{"formula": "Pt7V (100)", "sg": "I4/mmm", "case": "film thickness 3.9 Å", "xc": "r²SCAN", "DOS within ~0.2 eV of E_F [states/eV per atom]": 1.181, "spin polarization near the Fermi level [%]": 23.20, "max. atomic spin moment m_s [μB]": 1.206}
{"formula": "RuRh8", "sg": "I4/mmm", "case": "(100) surface, 12.0 Å film", "xc": "HSE", "DOS within ~0.2 eV of E_F [states/eV per atom]": 0.773}
{"formula": "Al2CuNi2Pt (110)", "sg": "P4mm", "case": "film thickness 4.1 Å", "xc": "r²SCAN", "DOS within ~0.2 eV of E_F [states/eV per atom]": 0.705}
{"formula": "CuIn4Ni (101)", "sg": "P4/mmm", "case": "film thickness 3.6 Å", "xc": "LDA", "DOS within ~0.2 eV of E_F [states/eV per atom]": 0.589}
{"formula": "Cr5NiS8 (100)", "sg": "P-1", "case": "film thickness 10.1 Å", "xc": "vdW-DF-cx", "remark": "not the ground state", "DOS within ~0.2 eV of E_F [states/eV per atom]": 0.655, "spin polarization near the Fermi level [%]": 11.90, "max. atomic spin moment m_s [μB]": 2.286}
{"formula": "LaNi4Zn2 (101)", "sg": "I4/mmm", "case": "film thickness 11.7 Å", "xc": "HSE03", "DOS within ~0.2 eV of E_F [states/eV per atom]": 0.383}
{"formula": "NiRu2 (001)", "sg": "Cmcm", "case": "film thickness 6.3 Å", "xc": "r²SCAN", "DOS within ~0.2 eV of E_F [states/eV per atom]": 1.227}
{"formula": "Pd5Zn4Al", "sg": "P4/mmm", "xc": "HISS", "DOS within ~0.2 eV of E_F [states/eV per atom]": 0.243}
{"formula": "Al5Si", "sg": "P-62m", "xc": "GGA-PBEsol", "DOS within ~0.2 eV of E_F [states/eV per atom]": 0.458}
{"formula": "Pt3Rh2 (110)", "sg": "I4/mmm", "case": "film thickness 5.8 Å", "xc": "GGA-PBEsol", "DOS within ~0.2 eV of E_F [states/eV per atom]": 1.870}
{"formula": "Nb6Ti2Zr (001)", "sg": "C2/m", "case": "film thickness 14.0 Å", "xc": "r²SCAN+SOC", "DOS within ~0.2 eV of E_F [states/eV per atom]": 1.509}
{"formula": "TaZn3 (0001)", "sg": "P63/mmc", "case": "film thickness 15.5 Å", "xc": "HSE", "DOS within ~0.2 eV of E_F [states/eV per atom]": 0.322}
{"formula": "AlGe2Pd7 (100)", "sg": "I4/mmm", "case": "film thickness 8.0 Å", "xc": "LDA", "DOS within ~0.2 eV of E_F [states/eV per atom]": 0.377}
{"formula": "Au5In2Sb2", "sg": "P-3m1", "xc": "HISS", "DOS within ~0.2 eV of E_F [states/eV per atom]": 0.360}
{"formula": "CHf2Zn (001)", "sg": "Cmcm", "case": "film thickness 8.9 Å", "xc": "GGA-PBEsol", "DOS within ~0.2 eV of E_F [states/eV per atom]": 0.538}
{"formula": "AgGa2LaRh (100)", "sg": "P4/nmm", "case": "film thickness 4.3 Å", "xc": "r²SCAN+D3(BJ)-ATM+SOC", "DOS within ~0.2 eV of E_F [states/eV per atom]": 0.476}